W6Ti4O25 (#63) / r2SCAN / shear modulus: 34 GPa / elastic modulus: 91 GPa
ZrTa2C (Cmmm) / r2SCAN / shear modulus: 57 GPa / elastic modulus: 156 GPa
Ga2Ca6As2Se5 (#194) / r2SCAN+rVV10 / shear modulus: 40 GPa / elastic modulus: 96 GPa
TaTi3O3N (#99) / r2SCAN / shear modulus: 87 GPa / elastic modulus: 232 GPa
Al3AsSe6 (#157) / r2SCAN+rVV10 / shear modulus: 18 GPa / elastic modulus: 44 GPa
Nb8Ba3HO13 (#65) / r2SCAN / shear modulus: 101 GPa / elastic modulus: 255 GPa
Al19Cu6Se32 (#8) / r2SCAN / shear modulus: 25 GPa / elastic modulus: 64 GPa
Ag2NdCa2 (#127) / r2SCAN / shear modulus: 18 GPa / elastic modulus: 47 GPa
oxonium nitrate (#146) / r2SCAN+rVV10 / shear modulus: 10 GPa / elastic modulus: 26 GPa
RhZrAs (#62) / r2SCAN / shear modulus: 88 GPa / elastic modulus: 229 GPa
plumbic oxide (#2) / PBEsol / shear modulus: 33 GPa / elastic modulus: 84 GPa
Al3FeNbSc (#160) / r2SCAN / shear modulus: 86 GPa / elastic modulus: 209 GPa
AuPdO2 (#47) / r2SCAN / shear modulus: 28 GPa / elastic modulus: 78 GPa
Nb6Mg3O11 (#164) / r2SCAN+rVV10 / shear modulus: 95 GPa / elastic modulus: 246 GPa
ThPtTe (#129) / r2SCAN+rVV10 / shear modulus: 24 GPa / elastic modulus: 67 GPa
barium trititanate (#15) / r2SCAN / shear modulus: 59 GPa / elastic modulus: 153 GPa